DFT results

Formula	Symmetry	Theory	Volume [Å³ per atom]
Tl3OCl	P63/mmc	r²SCAN+rVV10	25